DFT results

an extra O atom in amorphous Ta2N, in one cell, at the highest saddle of the easiest endless path, with nearby atoms Ta 1.92, Ta 1.97, Ta 2.03 Å away, without zero-point energy / r²SCAN (remark: not checked against measurements; for H in metallic glasses such barriers are mostly above the measured ones; a learned potential made the glass) / activation energy of permeation (per atom, from triplet O2 gas) -1.98 eV
a 5-atom Co cluster on Si(111), with one CH3 on each top Si atom, lowest form found, unreacted with the surface / r²SCAN+rVV10 (remark: this method missed its lab check; an atom lies within the surface; may include a change of the surface itself; includes the cost of raising sunken adatoms to the surface; rests on an intact structure that is metastable against reacting with the surface) / binding energy per atom against isolated adatoms (positive if bound) -0.30 eV / energy to detach one atom as an isolated adatom -1.15 eV
c-diindium trioxide, point defect V<sub>In</sub>, on the In site with 6 O neighbours at a mean 2.18 Å, net spin 1 μB at charge -2 and 0 μB at charge -3, in a metastable form at charge -2 / r²SCAN (remark: one charge is never the lowest (negative U); the host also self-traps holes; such values missed their lab check) / emission width at 0 K (hole capture at charge -3) 0.32 eV
amorphous In-Zn mixed oxide with a molar In-to-Zn ratio of 1:3, O atom (neighbours Zn at 1.99 Å (which has 4 O), In at 2.06 Å (4 O), In at 2.18 Å (5 O), In at 2.44 Å (5 O); 2.7 Å from the defect) at an O vacancy (charge 0; the missing O was bonded to 2 In and 1 Zn; nearest metals Zn at 1.6 Å, In at 1.9 Å, In at 2.3 Å, Zn at 2.7 Å and Zn at 3.1 Å), 1 eV broadening, energy scale calibrated to ZnO's measured peak / r²SCAN with a full core hole (remark: such values missed their lab check; a learned potential made the glass; it may ionize in a larger cell) / onset of the O K-edge absorption (where the cross-section reaches 0.25 Mb) 531.24 eV / centroid of the O K-edge absorption (over 528 to 548 eV) 538.15 eV / peak energy of the O K-edge absorption (the only peak) 536.5 eV